Computed values

ZrW2O8 (space group P213) / r2SCAN+rVV10 / calculated energy gap 4.16 eV; vs experiment: band gap 4.0 eV (powder)
tetragonal TaNb2O6 (110) surface (space group P4_2/mnm, No. 136) / r²SCAN / workfunction 4.15 eV
tetragonal Nb3VO10 (space group P-4, No. 81) / r²SCAN / bulk modulus K 42 GPa
BaAgAsS3 (space group P21/c) / r2SCAN+rVV10 / formation energy -0.98 eV per atom
CsAgTe (space group Pmma) / derived from HSE06, and from the study of doping limits (r2SCAN+rVV10, against HSE06's band edges) / separation of the n-type and p-type Fermi-level pinning energies 1.28 eV
tetragonal NbPt7B (space group P4/mcc, No. 124) / LDA / modulus of rigidity 39 GPa / Young's modulus of elasticity 110 GPa
orthorhombic Al2TeO6 (space group Pbcn, No. 60) / DD-r2SCANH with spin-orbit coupling / calculated energy gap 5.96 eV
LuYO3 (space group R-3), F on O's site / the study of a defect in HSE06 (with r2SCAN's lattice and size correction) / EC − ED for F (HSE06) 0.48 eV / acceptor transition level of the defect above the valence band maximum (HSE06) 5.55 eV / distance of the deepest charge transition level from the closer band edge, calculated with HSE06 0.48 eV
orthorhombic ReRh (space group Pmma, No. 51) / r²SCAN / phonon-limited resistivity at 300 K along the most conductive direction (r2SCAN) 7.27 μΩ-cm / maximum-to-minimum directional resistivity ratio from the r²SCAN functional 1.82 / phonon-limited resistivity at 77 K from the Ziman formula (r2SCAN) 1.11 μΩ-cm / r2SCAN phonon-limited TCR at 300 K 0.374 % per K / Drude relaxation time at 300 K (r2SCAN) 15.6 fs / Drude plasma frequency calculated with r2SCAN 5.91 eV
ZnAl2SeS3 (space group Pnma), P on S's site / r2SCAN+rVV10, against HSE06's band edges / EA − EV 0.56 eV / deepest defect level measured from the nearest band edge 0.56 eV
orthorhombic Ni8Si16H (space group Imm2, No. 44), nonmagnetic calculation / r²SCAN / calculated density 4.78 g/cm³ / density of states at the Fermi energy 0.283 per eV per atom
monoclinic Rb2SrB3CN2 (space group C2, No. 5) / r2SCAN+rVV10 / atomic volume 26.1 Å³ per atom
trigonal TaW2 (01-12) surface (space group P-3m1, No. 164) / r²SCAN / workfunction 4.28 eV
AcInN2 (space group Pnma) / HSE06 / atomic volume 16.4 Å³ per atom
tetragonal CeCo2P2 (space group I4/mmm, No. 139) / r²SCAN / modulus of rigidity 109 GPa / Young's modulus of elasticity 258 GPa
monoclinic Bi2Se3 (space group C2/m, No. 12) / r2SCAN+rVV10 / formation energy -0.41 eV per atom; vs experiment: Bi2Se3 (R-3m): formation enthalpy -140.2 kJ/mol (298 K)
monoclinic Rb2Zn2O3 (space group P2_1/m, No. 11) / HSE06 / calculated smallest direct band-gap energy Eg,dir 2.95 eV / bandgap calculated with spin–orbit coupling (SOC) 2.95 eV / calculated density 4.81 g/cm³ / signed distance to the hull of all other phases (positive above) 28 meV per atom
orthorhombic LaPt2Au3 (space group Imm2, No. 44) / LDA / net magnetization 0.00 μ_B/atom
triclinic SrLa11Mo11TcN36 (space group P1, No. 1) / HSEsol / calculated energy gap 2.71 eV
rhombohedral NaSnP (11-20) surface (space group R3m, No. 160) / r2SCAN+rVV10 / IP 3.73 eV
cubic Co3AlSi3 (space group Ia-3d, No. 230) / r²SCAN (remark: the magnetic order is undecided) / largest local moment 0.10 Bohr magnetons / spontaneous magnetization 0.04 T / modulus of the electron spin polarization P(EF) 61 % / FM stabilisation energy against the most favourable competing order 1.5 meV per magnetic atom
orthorhombic CrVSbO8 (space group C222_1, No. 20) / HSE06 / calculated smallest direct band-gap energy Eg,dir 2.37 eV / bandgap calculated with spin–orbit coupling (SOC) 2.37 eV
rhombohedral La3BiO6 (space group R-3, No. 148) / HSEsol / calculated smallest direct band-gap energy Eg,dir 3.86 eV / bandgap calculated with spin–orbit coupling (SOC) 3.42 eV / calculated density 6.81 g/cm³ / signed distance to the hull of all other phases (positive above) 60 meV per atom
orthorhombic Ca2IrAs (space group Amm2, No. 38) / r2SCAN+rVV10 / calculated density 6.24 g/cm³ / signed distance to the hull of all other phases (positive above) 283 meV per atom / cohesive energy of the solid 4.54 eV per atom / density of states at the Fermi energy 0.42 per eV per atom
trigonal Li(AsF5)15(BF4) (space group P3m1, No. 156) / rev-vdW-DF2 / formation energy -2.12 eV per atom
cubic HfAuIn (space group F-43m, No. 216), carriers: electrons / HSE06 / minimum eigenvalue of the electron effective mass tensor at the HSE06 level 0.37 m0 / largest principal electron effective mass (HSE06) 0.37 m0 / assured electron DOS mass mde calculated with the HSE06 hybrid functional 0.95 m0 / n-type Fermi surface complexity factor Nv*K* from HSE06 4.2 / assured HSE06 conduction-band complexity factor 4.2 / smallest HSE06 direct gap between the first and second conduction bands near the band edge 1.56 eV
orthorhombic Mn2Cu2Sn3 (001) surface (space group Pnma, No. 62) / r²SCAN / workfunction 4.45 eV
orthorhombic PbBi2Sc2SnO12 (space group Cmm2, No. 35) / r2SCAN+rVV10 / atomic volume 12.8 Å³ per atom
orthorhombic LaNi4Si (space group Cmmm, No. 65), carbon interstitial / r²SCAN / binding energy for single-C insertion -0.90 eV / relaxation volume of one C interstitial 12.9 Å³ / net cell magnetic moment change ΔM for one added C atom 0.00 Bohr magnetons
Ga3Al5O12 (space group Cm), (20-1) surface / r²SCAN / specific surface energy 1.35 J/m2
hexagonal LaPd5 (21-30) surface (space group P6/mmm, No. 191) / r²SCAN / specific surface energy 1.47 J/m2
tetragonal Ta21Se5S4 (space group P4, No. 75) / r2SCAN+rVV10 / ⟨γ⟩_Wulff 0.93 J/m2 / percentage of total facet area from the dominant form in the equilibrium morphology 67 % / ECS flatness 4.06 / degree of elongation of the equilibrium particle shape 1 / degree of sphericity of the equilibrium crystal habit 0.67 / formation energy of a 5 nm nanoparticle -0.300 eV per atom